formula; symmetry; case; functional; remark; result
cubic diamond (carbon); -; chlorine at a substitutional site (ClC), charge +2, spin 1/2, about C3v symmetry, nucleus: C with 4 C at 1.51 to 1.55 Å, 4.29 Å from the atom with the most spin, mean of 3 alike; HSE06; -; "isotropic ¹³C hyperfine coupling constant 8.00 MHz; dipolar part of the ¹³C hyperfine interaction, (A∥ − A_iso)/2 0.48 MHz; spin density integrated over the atom's Voronoi cell 0.006 electrons; Ns↑ − Ns↓ in the atom's PAW sphere 0.001 electrons"
4H-carborundum; -; boron–oxygen complex (BSi–OC), 4H polytype, charge 0, spin 1/2, on the hexagonal site of C and the quasi-cubic site of Si, about Cs symmetry, nucleus: C with 4 Si at 1.88 to 1.90 Å, 4.4 Å from the atom with the most spin, mean of 2 alike; r²SCAN on HSE06 geometries; in a test radical the isotropic part was over 25% off the all-electron value; "isotropic ¹³C hyperfine coupling constant 25.1 MHz; dipolar part of the ¹³C hyperfine interaction, (A∥ − A_iso)/2 0.89 MHz"
monoclinic hafnium(IV) oxide; P21/c, monoclinic; carbon–fluorine complex (CO–FO), charge +2, spin 1/2, on the O site with 3 Hf at a mean 2.08 Å and the O site with 3 Hf at a mean 2.08 Å, about C1 symmetry, nucleus: C with 1 O at 1.45 Å and 2 Hf at 2.18 to 2.20 Å, part of the defect and with the most spin; HSE06; -; "isotropic ¹³C hyperfine coupling constant 96.1 MHz; dipolar part of the ¹³C hyperfine interaction, (A∥ − A_iso)/2 64.0 MHz; spin density integrated over the atom's Voronoi cell 0.726 electrons; Ns↑ − Ns↓ in the atom's PAW sphere 0.025 electrons; spin-up minus spin-down p occupation in the atom's PAW sphere 0.347 electrons"